First-principles data

Compound  Space group  System  Method  Remark  Largest local magnetic moment (spin contribution) [μB]  expt.
NiClBr  -  sheet, two layers, parallel, Cl over Ni  PBEsol+U  -  1.631  -
orthorhombic HfVO<sub>4</sub>  Cmmm, No. 65  1 + 1 superlattice  DFT-PBEsol  -  1.002  -
CrPCl  -  sheet, two layers, turned 180°, P over Cr  vdW-DF-C09  -  2.448  -
orthorhombic Fe<sub>2</sub>PtB<sub>3</sub>  Cmcm, No. 63  -  DFT (LDA)  not the ground state  0.575  -
orthorhombic VCrS<sub>4</sub>  P222<sub>1</sub>, No. 17  2 + 2 superlattice  DFT-PBE  -  2.272  -
R-phase bismuth iron oxide  -  -  DFT-HSE06  not the ground state  4.256  ordered moment 3.75 μB (R3c, for Fe)
tetragonal Ni<sub>6</sub>GaGe  P4/mmm, No. 123  1 + 1 superlattice  DFT (LDA)  -  0.014  -
KLaRu2O6  P4/mmm  -  MS2  doubtful  0.934  -
nickelous bromide  -  sheet  DFT (LDA)  -  1.340  -
Gd2LaYO6  P3m1  1 + 1 superlattice  DFT-PBE  -  6.882  -
MnBi<sub>2</sub>Te<sub>4</sub>  -  sheet, two layers, parallel, Te over Bi  vdW-DF-cx  -  4.285  -
rhodochrosite (manganous carbonate)  -  -  DFT-r2SCAN  not the ground state  4.576  ordered moment 5 μB (calcite, for Mn)
CeCuZnP2  P3m1  -  DFT-PBE  -  0.820  -
trigonal BaSrMn<sub>2</sub>O<sub>6</sub>  P-3m1, No. 164  2 + 2 superlattice  DFT-PBE  not the ground state  2.436  -